Simulation summary

With Boltzmann equation in PET-MAD, on a structure that the potential relaxed and DFT didn't, we obtain for MgSiN2 (space group Pna21) (temperature: 300) a directionally averaged lattice contribution to the thermal conductivity at 300 K (MLFF + BTE) of 48.55 W/(m·K), a largest principal value of the lattice thermal conductivity tensor at 300 K (machine learning interatomic potential, phonon BTE) of 49.79 W/(m·K), a lattice thermal conductivity along the least conductive direction at 300 K (BTE, machine-learned potential) of 46.38 W/(m·K), a max-to-min anisotropy ratio of the phonon thermal conductivity at 300 K from BTE calculations with a machine-learned force field of 1.07, a direction-averaged LTC in the isotopically pure limit at 300 K (MLP-based phonon BTE) of 50.61 W/(m·K) and a mode-averaged relative phonon linewidth ⟨Γ/ω⟩ (MLFF + BTE, 300 K) of 0.47 %.